* interstitial F atom at the NiAl(110) / graphene bilayer coincidence heterointerface, 1.04 nm² per solute atom, 9:20 coincidence of surface unit cells, 30° in-plane rotation, strain in graphene of 0.8% and -1.2%: r2SCAN+rVV10 (remark: not checked against measurements; an idealized interface, with no sites tried inside the graphene) free-surface segregation energy from an interstitial site in bulk NiAl (negative if bound) (solute on the graphene fracture surface) -0.75 eV